When Nb2V2O7F5 in P1, triclinic is calculated with r2SCAN+rVV10, the crystallographic density D_x is 3.02 g/cc, the energy relative to competing phases is 63 meV per atom and the E_coh per atom is 5.91 eV atom⁻¹. When CuFeVO5 in P-1, triclinic is calculated with r²SCAN, the crystallographic density D_x is 4.26 g/cc, the energy relative to competing phases is 30 meV per atom and the E_coh per atom is 5.22 eV atom⁻¹. We ran PBE on Na5Ge4Cl in P-42m and found that its crystallographic density D_x is 2.59 g/cc, its energy relative to competing phases is 143 meV per atom, its E_coh per atom is 2.53 eV atom⁻¹ and its Fermi-level density of states is 0.08 per eV per atom. When Zr9O in C2/m, monoclinic is calculated with r²SCAN, the crystallographic density D_x is 6.49 g/cc, the energy relative to competing phases is 33 meV per atom, the E_coh per atom is 5.99 eV atom⁻¹ and the Fermi-level density of states is 0.78 per eV per atom. We ran r²SCAN on Ca4MnS5 in R-3m and found that its crystallographic density D_x is 2.85 g/cc, its energy relative to competing phases is 34 meV per atom and its E_coh per atom is 4.79 eV atom⁻¹. When NaLaO2 in Pnma, orthorhombic is calculated with r²SCAN, the crystallographic density D_x is 5.11 g/cc, the energy relative to competing phases is 31 meV per atom and the E_coh per atom is 5.53 eV atom⁻¹. We ran r2SCAN+U on Ba2TiSi2O7Te in P4bm, tetragonal and found that its crystallographic density D_x is 4.89 g/cc. We ran r²SCAN on NaLi3N4 in Pmma, orthorhombic (spin polarisation off) and found that its crystallographic density D_x is 1.93 g/cc, its E_coh per atom is 3.40 eV atom⁻¹ and its Fermi-level density of states is 0.20 per eV per atom. When BaMgMnBi2 in P-3m1 is calculated with r²SCAN, the crystallographic density D_x is 6.33 g/cc, the energy relative to competing phases is 28 meV per atom and the E_coh per atom is 2.95 eV atom⁻¹. We ran r²SCAN on CoSbAs in P21/c, monoclinic and found that its crystallographic density D_x is 8.05 g/cc, its energy relative to competing phases is -11 meV per atom and its E_coh per atom is 3.59 eV atom⁻¹. We ran PBE on NaLa(CO3)2 in Pmc21, orthorhombic and found that its crystallographic density D_x is 3.78 g/cc, its energy relative to competing phases is -94 meV per atom and its E_coh per atom is 6.13 eV atom⁻¹. We ran r2SCAN+U on Mn2V7O11 in P-1 and found that its crystallographic density D_x is 5.27 g/cc and its energy relative to competing phases is 44 meV per atom. When Os4Al5 in I4/mmm is calculated with r²SCAN, the crystallographic density D_x is 11.76 g/cc, the energy relative to competing phases is 297 meV per atom, the E_coh per atom is 5.83 eV atom⁻¹ and the Fermi-level density of states is 0.40 per eV per atom. We ran r2SCAN+rVV10 on Pb2ZrTiO6 in I4mm, tetragonal and found that its crystallographic density D_x is 8.06 g/cc, its energy relative to competing phases is 26 meV per atom and its E_coh per atom is 6.09 eV atom⁻¹. When Co3(BO3)2 in I-43m is calculated with r2SCAN+U, the crystallographic density D_x is 3.39 g/cc and the energy relative to competing phases is 96 meV per atom. We ran r2SCAN+rVV10 on MgSO3·5H2O in Cm, monoclinic and found that its crystallographic density D_x is 1.62 g/cc, its energy relative to competing phases is 48 meV per atom and its E_coh per atom is 3.86 eV atom⁻¹. We ran r²SCAN on LuPdZn2 in Fm-3m, cubic and found that its crystallographic density D_x is 10.38 g/cc, its energy relative to competing phases is 110 meV per atom, its E_coh per atom is 3.35 eV atom⁻¹ and its Fermi-level density of states is 0.36 per eV per atom. We ran r2SCAN+rVV10 on Sr4Cu2Fe2O9 in C2/m and found that its crystallographic density D_x is 5.51 g/cc, its energy relative to competing phases is 61 meV per atom and its E_coh per atom is 5.20 eV atom⁻¹. When FeOCl-type ZrNBr is calculated with r2SCAN+rVV10, the crystallographic density D_x is 4.77 g/cc, the energy relative to competing phases is 43 meV per atom and the E_coh per atom is 5.99 eV atom⁻¹. We ran r2SCAN+D4 on CuI2 in C2/m, monoclinic and found that its crystallographic density D_x is 5.13 g/cc and its energy relative to competing phases is 108 meV per atom. We ran r²SCAN on Ni4AlSi in Pmn21 and found that its crystallographic density D_x is 7.37 g/cc, its energy relative to competing phases is 6 meV per atom, its E_coh per atom is 5.00 eV atom⁻¹ and its Fermi-level density of states is 0.33 per eV per atom. We ran r²SCAN on NaBrO3 in P213, cubic and found that its crystallographic density D_x is 3.38 g/cc, its energy relative to competing phases is 127 meV per atom and its E_coh per atom is 2.80 eV atom⁻¹. Measurements on it find a density of 3.34 g/cm³ (290.7 K). When NaPtPb in Pnma, orthorhombic is calculated with r²SCAN, the crystallographic density D_x is 10.22 g/cc, the E_coh per atom is 3.54 eV atom⁻¹ and the Fermi-level density of states is 0.441 per eV per atom. When chalcopyrite LiInTe2 is calculated with r²SCAN, the crystallographic density D_x is 4.69 g/cc, the energy relative to competing phases is -55 meV per atom and the E_coh per atom is 2.91 eV atom⁻¹. As measured, LiInTe2 (I-42d) has a density of 4.87 g/cm³ (tetragonal). We ran r²SCAN on RbAgI2 in Cmcm and found that its crystallographic density D_x is 4.46 g/cc, its energy relative to competing phases is 15 meV per atom and its E_coh per atom is 2.55 eV atom⁻¹. When Cs2NiFe(CN)6 in Fm-3m is calculated with r2SCAN+rVV10, the crystallographic density D_x is 3.39 g/cc and the E_coh per atom is 5.62 eV atom⁻¹. We ran r2SCAN+rVV10 on rock-salt CsBr in Fm-3m and found that its crystallographic density D_x is 3.75 g/cc, its energy relative to competing phases is 42 meV per atom and its E_coh per atom is 3.15 eV atom⁻¹. Experimentally, CsBr (CsCl structure, Pm-3m) has a density of 4.456 g/cm³. Experimentally, CsBr (Pm-3m) has a cohesive energy of 591 kJ/mol (heats of formation). We ran r²SCAN on Mn4As2S in I-4m2, tetragonal and found that its crystallographic density D_x is 4.58 g/cc and its E_coh per atom is 3.69 eV atom⁻¹. We ran r2SCAN+rVV10 on IrSI in Pnma, orthorhombic and found that its crystallographic density D_x is 8.09 g/cc, its energy relative to competing phases is 121 meV per atom and its E_coh per atom is 4.30 eV atom⁻¹. We ran PBE on Mg2Hf3Ta2O13 in P1, triclinic (spin polarisation off) and found that its crystallographic density D_x is 8.56 g/cc and its E_coh per atom is 7.01 eV atom⁻¹. We ran r²SCAN on Mo9H11 in R-3m, rhombohedral and found that its crystallographic density D_x is 8.85 g/cc, its energy relative to competing phases is 25 meV per atom, its E_coh per atom is 3.79 eV atom⁻¹ and its Fermi-level density of states is 0.34 per eV per atom. We ran r2SCAN+rVV10 on WO3 in P-62m and found that its crystallographic density D_x is 6.43 g/cc, its energy relative to competing phases is 33 meV per atom and its E_coh per atom is 6.54 eV atom⁻¹. In experiments on WO3 (P21/c), the density is 7.16 g/cm³ and the cohesive energy is 2439.8 kJ/mol (atomisation enthalpy at 298 K).